Compound, Symmetry, System, Functional, Remark, Surface energy σ [J m-2]
rhombohedral SnGeSTe(112̄0), No. 160, 6.2 Å film, DFT-LDA, doubtful: it includes the strain energy of another functional's geometry, 0.50
LiZnP, F-43m, "(110) surface, 18.3 Å film", r²SCAN+D3(BJ), -, 0.92
rhombohedral Cd₅SSe₄(112̄0), No. 160, 8.7 Å film, DFT (PBE), -, 0.27
gamma-CuI, F-43m, "(110) surface, 10.6 Å film", SevenNet-l3i5 (machine-learned potential), -, 0.10
SrCuMnAs2, I-4m2, "(100) surface, 4.0 Å film", DFT (PBEsol), -, 0.86
trigonal Cd₂ZnS₂Se(112̄0), No. 156, 4.1 Å film, AM05, -, 0.34
rhombohedral InAlSe₃(112̄0), No. 161, 10.0 Å film, DFT (PBEsol), -, 0.39
trigonal Al₃P₂As(112̄0), No. 156, 5.9 Å film, DFT (PBE), doubtful: it includes the strain energy of another functional's geometry, 0.87
TaMoN, P4/nmm, "(100) surface, 6.2 Å film", r2SCAN meta-GGA, doubtful: it includes the strain energy of another functional's geometry, 3.32
rhombohedral Sn₄P₃(101̄1), No. 166, 3.5 Å film, PBE+D3, -, 0.55
tetragonal TaCo₂Al(110), No. 123, 3.9 Å film, DFT (PBE), doubtful: it includes the strain energy of another functional's geometry, 2.35
tetragonal NdRh₂Si₂(100), No. 139, 4.0 Å film, CHGNet 0.3.0 (machine-learned potential), -, 1.03